Calculated properties

* grain-boundary diffusion of Ir along the (10-12)[1-210] symmetric tilt boundary of hcp Ru: PBEsol (remark: the same calculation in r2SCAN missed its lab check) segregation energy relative to the most stable site in bulk Ru (negative = favourable) 0.03 eV